Simulation summary

When SnHg2ZnS4 (I-42m) is calculated with r2SCAN, the computed direct band gap is 1.627 eV.